Simulation summary

At the DFT (PBEsol) level, Hf₂VTiO₈ [Pmm2, orthorhombic] shows a calculated density of 7.944 g cm⁻³, a mean distance to the closest neighbouring atom of 1.973 angstrom, a cell length a of 3.440 angstrom, a unit-cell parameter b of 3.475 angstrom, a cell length c of 10.21 angstrom and an average distance from the V site to its 4 nearest neighbors of 1.936 angstrom.
According to DFT (PBE), SnSSe [Imm2, orthorhombic] has a N(E) within ~0.4 eV of E_F of 0.392 states/eV per atom.
According to DFT (PBEsol), AlNbO4 [P-1] (remark: without LO-TO splitting) has a top zone-centre optical mode of 960 cm^-1.
At the rVV10 level, Ga₄TeSeS₂ [P3m1, trigonal] shows a B_0 of 32 GPa.
At the PBEsol+U level, CdZnW₂O₈ [P2, monoclinic] (+0.8% biaxial strain in the (100) plane) shows an average volume per atom of 11.7 Å^3/atom.
According to DFT (PBE), MgAlCH [P4/mmm, tetragonal] has a N(E) within ~0.2 eV of E_F of 0.103 states/eV per atom.
At the HSE06 hybrid DFT level, Sn₃GeO₄ [Cm, monoclinic] shows a calculated smallest direct gap of 2.502 eV.
According to PBE+D3(BJ), NbMo₂ReS₈ [P3m1, trigonal] has a calculated density of 5.752 g cm⁻³, a mean distance to the closest neighbouring atom of 2.412 angstrom, a cell length a of 3.199 angstrom, a cell length c of 23.70 angstrom and an average distance from the Mo site to its 6 nearest neighbors of 2.410 angstrom.